formula, symmetry, system, theory, calculated band gap [eV]
CdHgZnS3, P3m1, "(0001) biaxial strain, ε = -2%", PBE0@PBE, 2.05